First-principles data

ZrSi2O6 (space group C2/c), partner: Ru(0001), face: (1 1 -1)
functional: r2SCAN with HSE06's edges
Schottky barrier for electron injection from ruthenium (0001) calculated using r2SCAN with HSE06 band-edge positions: 2.13 eV
hole Schottky barrier at the interface with ruthenium (0001) from r2SCAN using HSE06 band edges: 4.65 eV